First-principles data

Q: What does HSE06 hybrid DFT give for a S–Sn defect pair (S_O–Sn_Hf) in monoclinic hafnia (space group P21/c) (charge +1, spin 1/2, on the O site with 3 Hf at a mean 2.08 Å, about C1 symmetry, nucleus: S with 1 Sn at 2.33 Å, 2 O at 2.37 to 2.61 Å and 3 Hf at 2.48 to 2.88 Å, part of the defect and with the most spin) (remark: this charge is never the stable one; the isotropic part lacks core polarization)?
A: The A_iso(³³S) is 28.5 MHz and the ³³S anisotropic hf interaction constant b (A_parallel = a_iso + 2b) is 51.2 MHz.

Task: estimate the r2SCAN on HSE06 geometries result for a Cu–S defect pair (Cu_Zn–S_O) in wurtzite zinc(II) oxide (space group P63mc) (charge +1, spin 1, about Cs symmetry, nucleus: S with 1 Cu at 2.24 Å and 3 Zn at 2.29 Å, part of the defect, 2.24 Å from the atom with the most spin) (remark: another electronic state than HSE06's; the isotropic part lacks core polarization).
Answer: A_iso(³³S) 25.4 MHz and ³³S anisotropic hf interaction constant b (A_parallel = a_iso + 2b) 14.9 MHz

Task: estimate the DD-PBE0 on HSE06 geometries result for N on C's site next to S on C's site in C (space group Fd-3m) (charge +2, spin 1/2, about C3v symmetry, nucleus: S with 3 C at 1.68 Å and 1 N at 1.98 Å, part of the defect, 1.98 Å from the atom with the most spin) (remark: the isotropic part lacks core polarization).
Answer: A_iso(³³S) 231 MHz and ³³S anisotropic hf interaction constant b (A_parallel = a_iso + 2b) 42.7 MHz

Q: What does HSE06 hybrid DFT give for a S–vacancy defect pair (S_C–V_C) in 4H-silicon carbide (4H polytype, charge +1, spin 1/2, on the hexagonal site of C and the quasi-cubic site of C, about Cs symmetry, nucleus: S with 4 Si at 2.15 to 2.44 Å, part of the defect, 3.48 Å from the atom with the most spin) (remark: the isotropic part lacks core polarization)?
A: The A_iso(³³S) is -7.70 MHz and the ³³S anisotropic hf interaction constant b (A_parallel = a_iso + 2b) is -0.35 MHz.